First-principles data

| crystal | space group | case | functional | remark | result |
|---|---|---|---|---|---|
| K2LiGaAs2 | Cmce | Zn substituting for Ga, 1 in 4 | r2SCANh | doubtful: the k-mesh, or the interpolation on it, may be too coarse | calculated maximum bandgap in the neighbourhood of the Fermi energy 1.299 eV; net magnetic moment of the simulation cell (spin only) 1 μ_B; maximum atom-resolved spin moment 0.078 μ_B |
| cubic Ba2YAuO6 | Fm-3m | N replacing O (N_O), 1-in-24 replacement | HSE | doubtful: the run may have ended in a false, metastable or unconverged electronic or spin state | calculated maximum bandgap in the neighbourhood of the Fermi energy 1.685 eV; calculated energy separation between the highest filled and lowest empty states 0.000 eV |
| triclinic AgC2N2H4S | P-1 | - | HISS | - | calculated maximum bandgap in the neighbourhood of the Fermi energy 4.880 eV; calculated energy separation between the highest filled and lowest empty states 4.880 eV |
| GeSi11 | P31m | Sb substituting for Si (site 5 of 5), 1 in 66 | HSE | - | calculated maximum bandgap in the neighbourhood of the Fermi energy 0.993 eV; calculated energy separation between the highest filled and lowest empty states 0.000 eV |
| orthorhombic ordered CuIn0.5Ga0.5O2 | Imm2 | P replacing O (P_O) (site 4 of 4), 1-in-16 replacement | r²SCAN | doubtful: the run may have ended in a false, metastable or unconverged electronic or spin state | calculated maximum bandgap in the neighbourhood of the Fermi energy 0.597 eV |
| monoclinic Cs2AuCuSe2 | C2/m | neutral Au-on-Cs antisite defect (Au_Cs), 36 atoms per supercell | DSH | - | calculated maximum bandgap in the neighbourhood of the Fermi energy 3.714 eV; calculated energy separation between the highest filled and lowest empty states 3.714 eV |
| tetragonal ZnInAlTe4 | I-4 | - | AK13 | - | calculated maximum bandgap in the neighbourhood of the Fermi energy 1.907 eV; calculated energy separation between the highest filled and lowest empty states 1.907 eV |
| tetragonal LaLuCu2O2Se2 | P4mm | neutral La vacancy (V_La), 32 atoms per supercell | TM | - | calculated maximum bandgap in the neighbourhood of the Fermi energy 1.177 eV; calculated energy separation between the highest filled and lowest empty states 0.000 eV |